DFT results

TiSiO4 (I41md) / r2SCAN (remark: doubtful: it includes the strain energy of another functional's geometry) / energy of mixing from TiO2 and SiO2 in the P42/mnm structure: 82.88 meV/atom